Simulation summary

We ran DD-PBE0 on HSE06 geometries on Be on C's site next to a vacancy of C in C [Fd-3m] (charge -1, spin 1/2, about Cs symmetry, nucleus: C with 4 C at 1.53 to 1.54 Å, 2.43 Å from the atom with the most spin, mean of 2 alike) and found that its ¹³C isotropic hyperfine parameter a_iso is 25.7 MHz, its axial component b of the carbon-13 hyperfine tensor (A∥ = a + 2b) is 4.13 MHz and its Voronoi spin population of the atom is 0.031 electrons. We ran DD-PBE0 on HSE06 geometries on a magnesium–phosphorus defect pair (Mg_Si–P_Si) in 4H-carborundum (4H polytype, charge 0, spin 1/2, on the quasi-cubic site of Si and the quasi-cubic site of Si, about C1 symmetry, nucleus: C with 4 Si at 1.88 to 1.90 Å, 2.88 Å from the atom with the most spin) and found that its ¹³C isotropic hyperfine parameter a_iso is 14.6 MHz, its axial component b of the carbon-13 hyperfine tensor (A∥ = a + 2b) is 6.22 MHz and its Voronoi spin population of the atom is 0.056 electrons.